{"compound": "tetragonal Y4Rh2Co2BC", "space_group": "I4/mmm", "system": "-1.5% axial strain in the [001] direction", "method": "DFT-r2SCAN", "density of states within about 0.2 eV of the Fermi level [states/eV per atom]": 0.363, "spin polarisation near the Fermi level [%]": -13.60, "largest spin moment on one atom [μB]": 0.967}
{"compound": "trigonal Al4N2AsSb", "space_group": "P3m1", "system": "at a pressure of 10 GPa", "method": "MS2", "density of states within about 0.2 eV of the Fermi level [states/eV per atom]": 0.249}
{"compound": "monoclinic Ag4Au4Al", "space_group": "Cm", "system": "(001) biaxial strain, ε = +2%", "method": "r²SCAN+D3(BJ)-ATM", "density of states within about 0.2 eV of the Fermi level [states/eV per atom]": 0.279, "energy relative to the unstrained cell [meV/atom]": 3.559, "mean in-plane stress, positive in tension [GPa]": 1.528}
{"compound": "orthorhombic Fe5Sn", "space_group": "Cmmm", "method": "DFT-PBEsol", "density of states within about 0.2 eV of the Fermi level [states/eV per atom]": 0.824, "spin polarisation near the Fermi level [%]": -17.74, "largest spin moment on one atom [μB]": 2.435}